First-principles data

According to r2SCAN+U, FeZnMg14O16 [P4/mmm, tetragonal] has a ΔEf of -2.85 eV atom⁻¹.
According to r²SCAN, MgRa2F6 [I4/mmm, tetragonal] has a ΔEf of -4.01 eV atom⁻¹.
According to r2SCAN+U, Co2ZnAgF8 [Cmmm, orthorhombic] has a ΔEf of -2.14 eV atom⁻¹.
According to r²SCAN, Zr2PaNa3Se6 [P-1, triclinic] has a ΔEf of -1.54 eV atom⁻¹.
At the r²SCAN level, TiZr3O [Pm-3m, cubic] shows a ΔEf of -1.16 eV atom⁻¹.
According to r²SCAN, ZnPd3Ba2Ge4 [P-4m2, tetragonal] has a ΔEf of -0.61 eV atom⁻¹.
At the r²SCAN level, La5Sn2Si [Pbam] shows a ΔEf of -0.79 eV atom⁻¹.
At the r²SCAN level, RhNb4Ti4 [I4/mmm, tetragonal] shows a ΔEf of -0.18 eV atom⁻¹.
At the r2SCAN+rVV10 level, K3TlIn2Cl6 [C2/m] shows a ΔEf of -1.64 eV atom⁻¹.
At the r2SCAN+rVV10 level, NbLa3Sb5 [P63/mcm, hexagonal] shows a ΔEf of -1.08 eV atom⁻¹.
At the r²SCAN level, Zr3Mn2Ni [P4/mmm] shows a ΔEf of -0.13 eV atom⁻¹.
At the r²SCAN level, In2Au4Mg2Ba3 [P-3m1, trigonal] shows a ΔEf of -0.60 eV atom⁻¹.
At the r²SCAN level, Pd6TaHf [P63/mmc, hexagonal] shows a ΔEf of -0.65 eV atom⁻¹.
At the r²SCAN level, Li3Mg2OsO6 [C2/m] shows a ΔEf of -2.20 eV atom⁻¹.
According to r²SCAN, SrP2O6 [C2/c] has a ΔEf of -2.71 eV atom⁻¹. Experiment gives SrP2O6 (phase not stated) a formation enthalpy of -587.5 kcal/mol (derived from vapour pressure data, Knudsen effusion).
At the r²SCAN level, NdMg12 [I4/mmm] shows a ΔEf of -0.06 eV atom⁻¹.
According to r²SCAN, Ga3Y [R-3m, rhombohedral] has a ΔEf of -0.57 eV atom⁻¹.
At the r²SCAN level, delta1-ZnLiPO4 shows a ΔEf of -2.33 eV atom⁻¹.
According to r²SCAN, ThRu2SiC [Cmcm] has a ΔEf of -0.68 eV atom⁻¹.
According to r2SCAN+rVV10, Zn3SrSb3 [R-3, rhombohedral] has a ΔEf of -0.37 eV atom⁻¹.
According to r²SCAN, ZrSnGe [Cmcm] has a ΔEf of -0.48 eV atom⁻¹.
According to r²SCAN, W2Y2O9 [P-1, triclinic] has a ΔEf of -2.98 eV atom⁻¹.
According to r²SCAN, TaSrBa2O6 [C2/m, monoclinic] has a ΔEf of -2.99 eV atom⁻¹.
According to r²SCAN, SnAl3Pt4Y2 [P-4m2, tetragonal] has a ΔEf of -1.12 eV atom⁻¹.